{"formula": "P21/c Ba3As14(010) on Ia-3 In2O3(110)", "xc": "r2SCAN+rVV10 with HSE06 band edges", "ΔEv (Ba3As14 relative to In2O3) [eV]": 2.20, "ΔEc (Ba3As14 relative to In2O3) [eV]": 1.36}
{"formula": "orthorhombic Ca3AsN(100)/rock-salt KI(110) interface", "xc": "r2SCAN+rVV10 with HSE06 band edges", "ΔEv (Ca3AsN relative to KI) [eV]": 3.83, "ΔEc (Ca3AsN relative to KI) [eV]": 0.75}